Calculated properties

| Formula | Case | Functional | Remark | Decelerating force on the departing fragment at 10.17 fs [eV/Å] | Decelerating force on the departing fragment at 22.06 fs [eV/Å] | Decelerating force on the departing fragment at 35.79 fs [eV/Å] | Decelerating force on the departing fragment at 48.92 fs [eV/Å] | Decelerating force on the departing fragment at 66.3 fs [eV/Å] | Decelerating force on the departing fragment at 86.32 fs [eV/Å] |
|---|---|---|---|---|---|---|---|---|---|
| reconstructed, unterminated monoclinic ZrO2 (001) | recoil ejection of Zr from the surface, kick along the outward normal to the Zr atom, which has 5 Zr-O bonds to the surface and lies 0.92 Å below the highest atom, 1.07 nm² cell at 0 K, one trajectory after a recoil of 12.57 eV, the departing fragment being the kicked atoms with any ligands that hung on them, less any that have broken away | r²SCAN molecular dynamics | may be off, as the trajectory didn't conserve energy well | 5.10 | 4.51 | 3.58 | 1.54 | 4.57 | -1.15 |